DFT results

α-cristobalite SiO2(101) with 4.9 single silanols per nm², band of the Si-O stretch of OH bonded to Si (mixed with the motion of the slab's own bonds; 2 modes per cell) at the reacting site before the step O-HfI3* + NH3 → O-HfI2(NH2)* + HI (earlier: HfI4 binds at O-H and loses I as HI), 1.6 nm² cell by rev-vdW-DF2 (remark: such values missed their lab check in r2SCAN+rVV10) => harmonic freq. (intensity-weighted avg.) 947 cm-1
O interstitial in amorphous Ga-Zn-O (Ga:Zn = 1:5), at a site where it relaxes in charge state 0 to a peroxide ion, with O–Zn bonds of 2.02, 2.03 and 2.10 Å on one O and 1.96 and 2.16 Å on the other by HSE06 (remark: a learned potential made the glass; not checked against measurements, and a related check on crystals missed; a single hole may be bound too weakly; one site in one model; a lower form exists; includes a lasting rearrangement of the glass) => effective correlation energy U -0.81 eV